Calculated properties

- Co4Ni [I4/mmm]: PET-OMat-S (machine-learned potential) formation energy 0.01 eV per atom
- Zn4PdPt5 [P4/mmm]: r²SCAN volume 14.4 Å³ per atom
- OsBaGeO6 [P312]: SCAN0 computed band gap 2.64 eV
- Cd2Cu2Ca3P4 [P-3m1]: HSE computed band gap 1.00 eV